Compound  Symmetry  System  Theory  Remark  Result
B₃Ir₂  #194  neutral interstitial helium, 70-atom cell  DFT (r2SCAN)  doubtful: the cells may differ in a second way, such as a distortion that only some of them made, so their differences needn't come from the stated change  DOS near E_F (about ±0.4 eV) 0.210 states/eV per atom
LiNi2P2  I4/mmm  neutral P vacancy, 25-atom cell  hybrid DFT (HSE06)  -  DOS near E_F (about ±0.4 eV) 0.380 states/eV per atom
Ba₈Mg  #139  neutral barium vacancy (next to 12 Ba and 2 Mg), 27-atom cell  DFT (r2SCAN)  -  DOS near E_F (about ±0.4 eV) 1.432 states/eV per atom
Hf₃P  #63  neutral phosphorus vacancy, 24-atom cell  hybrid DFT (HSE06)  -  DOS near E_F (about ±0.4 eV) 0.471 states/eV per atom
CaCuGaPd  #160  neutral palladium-on-calcium antisite defect, 32-atom cell  DFT (PBEsol)  -  DOS near E_F (about ±0.4 eV) 0.423 states/eV per atom
Ta10Ga6N  P-31m  Ge substituting for Ga, 1 in 12  DFT (PBEsol)  doubtful: the average over energy may be far from the value at the Fermi level itself, and can even change the other way  DOS near E_F (about ±0.4 eV) 0.378 states/eV per atom
Ir₅MgSc₆  #12  rhodium substituting for iridium (site 1 of 3), 1 in 10  hybrid DFT (HSE06)  -  DOS near E_F (about ±0.4 eV) 0.277 states/eV per atom
Cu₁₀SrZr  #47  zinc substituting for copper (site 2 of 5), 1 in 20  optB88-vdW  -  DOS near E_F (about ±0.4 eV) 0.547 states/eV per atom
Al₂Zn₁₃  #166  neutral aluminum-on-zinc antisite defect (9-fold site), 30-atom cell  DFT (PBEsol)  -  DOS near E_F (about ±0.4 eV) 0.270 states/eV per atom
A15 IrV₃  #223  tin substituting for vanadium, 1 in 24  DFT (r2SCAN)  -  DOS near E_F (about ±0.4 eV) 0.728 states/eV per atom
GeNb₄Se₈  #12  -  GAM  -  DOS near E_F (about ±0.4 eV) 0.517 states/eV per atom
CuSe₄Ta₄Te₄  #119  tungsten substituting for tantalum, 1 in 8  DFT (PBEsol)  -  DOS near E_F (about ±0.4 eV) 0.517 states/eV per atom
GaNTi₂ MAX phase  -  -  DFT-LDA  -  DOS near E_F (about ±0.4 eV) 0.437 states/eV per atom
Ru3IrNiAl5  P4mm  -  r2SCAN+rVV10  -  DOS near E_F (about ±0.4 eV) 0.465 states/eV per atom
ordered SrAgAs₀.₅Sb₀.₅  #38  -  DFT (PBEsol)  -  DOS near E_F (about ±0.4 eV) 0.130 states/eV per atom
Ir₂PuSi₂  #129  gallium substituting for silicon (4-fold site), 25% Ga  DFT (PBEsol)  not the ground state  DOS near E_F (about ±0.4 eV) 1.701 states/eV per atom; spin polarisation in the vicinity of the Fermi level 69.43 %; total spin magnetic moment of the cell 10.06 Bohr magnetons; maximum atom-resolved spin moment 4.777 Bohr magnetons